Computed values

Formula, Space group, Functional, Density [g/cm³], Energy above competing phases [meV/atom], Cohesive energy [eV/atom], States at Fermi level [per eV per atom], lab value
N1 W2, "P6₃/mmc, no. 194", DFT (r2SCAN), 17.44, 72, 7.16, 0.53, "N1 W2 (cubic, Fm-3m): density = 17.7 g/cm³"